First-principles data

| Crystal | Method | Minimum distance across the interface d_min [angstrom] | Interface dipole [eV] |
|---|---|---|---|
| PtSn(10-11) (P63/mmc) on top of SrS2(001) (I4/mcm) | r2SCAN+rVV10 | 2.38 | -1.10 |
| In(001) (I4/mmm) on top of BaSnF6(10-10) (R-3) | r2SCAN+rVV10 | 2.89 | 0.02 |
| NiS(11-20) (R3m) on top of Ba2ZnN2(001) (I4/mmm) | r2SCAN+rVV10 | 3.17 | 4.03 |
| HfGe2(010) (Cmcm) on top of AgScO2(0001) (R-3m) | r2SCAN+rVV10 | 1.80 | 1.81 |